DFT results

formula, space group, method, remark, lowest optical phonon at the zone centre (negative if imaginary) [cm⁻¹]
MgCdZn₂O₄, Cm, MACE-MPA-0 (machine-learned potential), -, 66.57
ordered Ga₀.₅Al₀.₅Bi, P3m1, optB88-vdW, -, 42.94
CoCu₃, C2/c, MACE-MPA-0 (machine-learned potential), -, 113.4
InGaSeTe, R3m, PBE+D3, -, 55.15
PdPtTe₂, P3̄m1, DFT-PBEsol, -, 56.86
SnGe₄STe₄, R3m, PET-OMat-S (machine-learned potential), -, 31.27
BiSb₃Se₂Te₄, Cm, MACE-MPA-0+D3(BJ) (machine-learned potential), -, 44.88
HfTiNi₂Sn₂, Pmn2₁, DFT-PBE, -, 80.83
PdNiGeSi, Pmn2₁, SevenNet-0 (machine-learned potential), doubtful: it relaxed to a cell whose proportions differ from the given one's by over 8%, 72.07
TiMoAlC, P3̄m1, PET-MAD-S 1.6 (machine-learned potential), -, 92.87
Bi₂Sb₂SeTe₅, C2/m, SevenNet-0+D3(BJ) (machine-learned potential), -, 30.42
NbMoN₂, P3m1, PET-MAD-S 1.6 (machine-learned potential), -, 119.4